DFT results

When the recoil ejection of SiCl from the surface of silicon (100) (clean p(2×2) asymmetric-dimer starting surface, HCl uptake 1.7 nm⁻²) (whole SiCl group kicked along the outward surface normal, 3 Si–Si bonds to the surface, group's Si atom 1.94 Å below the topmost atom, 1.18 nm² cell, 0 K) is calculated with RPBE on r2SCAN geometries (remark: the same calculation in r2SCAN missed its lab check on differences between elements' cohesive energies), the frozen-geometry removal energy E_rem of neutral SiCl is 5.31 eV.